triclinic HfTa₂W₄ (space group P1) was studied in r²SCAN, where its heat of formation equals -0.07 eV atom⁻¹.

Within r²SCAN, orthorhombic GaHf₃In₂ (space group Pbcm) is found to have a heat of formation of -0.33 eV atom⁻¹.

BiCu(CO3)2 (space group P21) was studied in r²SCAN, where its heat of formation equals -1.25 eV atom⁻¹.

orthorhombic CdI₄Sr (space group Cmcm) was studied in r²SCAN, where its heat of formation equals -1.31 eV atom⁻¹.

Within r²SCAN, NbCoC (space group P4/nmm) is found to have a heat of formation of -0.35 eV atom⁻¹.

Within r2SCAN+rVV10, BiB2Se6 (space group P21/c) is found to have a heat of formation of -0.22 eV atom⁻¹.

Within r2SCAN+rVV10, PtV2Te3 (space group R-3c) is found to have a heat of formation of -0.41 eV atom⁻¹.

Hf2TiN4 (space group Pnma) was studied in r²SCAN, where its heat of formation equals -1.75 eV atom⁻¹.

rhombohedral As₃Ga₂Sb (space group R3m) was studied in r2SCAN+rVV10, where its heat of formation equals -0.23 eV atom⁻¹.

Tm2S3 (space group C2/m) was studied in r²SCAN, where its heat of formation equals -2.36 eV atom⁻¹.

Within r2SCAN+D4, monoclinic BiSe₂ (space group C2/m) is found to have a heat of formation of -0.33 eV atom⁻¹.

Within r²SCAN, monoclinic S₁₂Tl₅Y₃ (space group C2/m) is found to have a heat of formation of -1.04 eV atom⁻¹.